Simulation summary

WYN2 [Pnma], (001) face, outermost layer N, subsurface W; r2SCAN; scalar surface stress ½ Tr f (positive if tensile) 1.7 N/m